DFT results

MACE-MPA-0+D3(BJ) (machine-learned potential) run on Sr2Sc2O2S3 in C2/m finished: bulk elastic modulus = 65 GPa
GGA-PBEsol run on Hf4CoAg in P4/mmm finished: bulk elastic modulus = 134 GPa